Simulation summary

crystal, space group, functional, theoretical band gap [eV]
BaSnS3, "Pm-3m, cubic", GGA-PBEsol, 0.0